Simulation summary

* AuAg2SiSe4 (space group I-42m, No. 121): DFT (PBEsol) second-order elastic constant C33 76.55 GPa, second-order elastic constant C44 17.97 GPa, isotropic Poisson ratio (VRH) 0.400, polycrystalline P-wave velocity 3.578 km/s, transverse elastic wave velocity in the polycrystal 1.461 km/s, Debye temperature (elastic) 170.4 K
* Ta2NbRu2Cu (space group P4mm, No. 99): DFT (PBEsol) second-order elastic constant C33 260.7 GPa, second-order elastic constant C44 78.31 GPa, isotropic Poisson ratio (VRH) 0.360, polycrystalline P-wave velocity 5.010 km/s, transverse elastic wave velocity in the polycrystal 2.341 km/s, Debye temperature (elastic) 316.0 K
* BaPt2Cu3 (space group P6/mmm, No. 191): DFT (PBEsol) second-order elastic constant C33 236.2 GPa, second-order elastic constant C44 60.06 GPa, isotropic Poisson ratio (VRH) 0.325, polycrystalline P-wave velocity 3.971 km/s, transverse elastic wave velocity in the polycrystal 2.022 km/s, Debye temperature (elastic) 260.7 K
* Mg5Rh4Pt (space group P4/mmm): DFT (PBEsol) second-order elastic constant C33 191.3 GPa, second-order elastic constant C44 84.84 GPa, isotropic Poisson ratio (VRH) 0.290, polycrystalline P-wave velocity 5.108 km/s, transverse elastic wave velocity in the polycrystal 2.780 km/s, Debye temperature (elastic) 376.5 K
* Ti4SnC2P (space group P-6m2, No. 187): DFT (PBEsol) second-order elastic constant C33 320.7 GPa, second-order elastic constant C44 133.0 GPa, isotropic Poisson ratio (VRH) 0.216, polycrystalline P-wave velocity 7.591 km/s, transverse elastic wave velocity in the polycrystal 4.567 km/s, Debye temperature (elastic) 633.1 K
* ordered Mg0.5Cd0.25Zn0.25O (space group P3m1, No. 156): DFT (PBEsol) second-order elastic constant C33 173.1 GPa, second-order elastic constant C44 26.29 GPa, isotropic Poisson ratio (VRH) 0.377, polycrystalline P-wave velocity 5.849 km/s, transverse elastic wave velocity in the polycrystal 2.596 km/s, Debye temperature (elastic) 372.3 K
* Ni2Al2Se5 (space group P-3m1, No. 164): rVV10 (remark: not the ground state; doubtful) second-order elastic constant C33 62.82 GPa, second-order elastic constant C44 10.69 GPa, isotropic Poisson ratio (VRH) 0.300
* Ru2Ir3Zn (space group P4/mmm, No. 123): DFT (PBEsol) second-order elastic constant C33 426.8 GPa, second-order elastic constant C44 157.8 GPa, isotropic Poisson ratio (VRH) 0.263, polycrystalline P-wave velocity 5.549 km/s, transverse elastic wave velocity in the polycrystal 3.148 km/s, Debye temperature (elastic) 435.5 K
* MgPb3S4 (space group R-3m): DFT (PBEsol) second-order elastic constant C33 99.35 GPa, second-order elastic constant C44 46.34 GPa, isotropic Poisson ratio (VRH) 0.286, polycrystalline P-wave velocity 3.951 km/s, transverse elastic wave velocity in the polycrystal 2.165 km/s, Debye temperature (elastic) 250.4 K
* ordered In0.4Ga0.2Al0.4Sb (space group I-4m2, No. 119): DFT (PBEsol) second-order elastic constant C33 71.62 GPa, second-order elastic constant C44 32.09 GPa, isotropic Poisson ratio (VRH) 0.278, empirically predicted hardness HV 3.842 GPa, polycrystalline P-wave velocity 4.019 km/s, transverse elastic wave velocity in the polycrystal 2.229 km/s
* La3NiAl5 (space group P-62m, No. 189): HSE06 hybrid DFT second-order elastic constant C33 107.1 GPa, second-order elastic constant C44 68.45 GPa, isotropic Poisson ratio (VRH) 0.239
* Ti2TaCu6 (space group P6/mmm, No. 191): DFT (PBEsol) second-order elastic constant C33 303.9 GPa, second-order elastic constant C44 52.66 GPa, isotropic Poisson ratio (VRH) 0.300, polycrystalline P-wave velocity 5.391 km/s, transverse elastic wave velocity in the polycrystal 2.879 km/s, Debye temperature (elastic) 407.6 K
* Ti4Fe5Ga (space group P4/mmm, No. 123): DFT (PBEsol) second-order elastic constant C33 404.3 GPa, second-order elastic constant C44 83.66 GPa, isotropic Poisson ratio (VRH) 0.282, polycrystalline P-wave velocity 6.938 km/s, transverse elastic wave velocity in the polycrystal 3.822 km/s, Debye temperature (elastic) 550.6 K
* Ta6VFe (space group I4/mmm, No. 139): DFT (PBEsol) second-order elastic constant C33 310.4 GPa, second-order elastic constant C44 58.03 GPa, isotropic Poisson ratio (VRH) 0.364, polycrystalline P-wave velocity 4.415 km/s, transverse elastic wave velocity in the polycrystal 2.040 km/s, Debye temperature (elastic) 271.2 K
* YScZnIn (space group P4_2/mmc, No. 131): DFT (PBEsol) second-order elastic constant C33 91.04 GPa, second-order elastic constant C44 59.52 GPa, isotropic Poisson ratio (VRH) 0.285, polycrystalline P-wave velocity 4.464 km/s, transverse elastic wave velocity in the polycrystal 2.449 km/s, Debye temperature (elastic) 290.1 K
* Cu2TlAlS4 (space group I-4, No. 82): r2SCAN meta-GGA second-order elastic constant C33 97.06 GPa, second-order elastic constant C44 39.99 GPa, isotropic Poisson ratio (VRH) 0.329, polycrystalline P-wave velocity 4.738 km/s, transverse elastic wave velocity in the polycrystal 2.394 km/s, Debye temperature (elastic) 293.4 K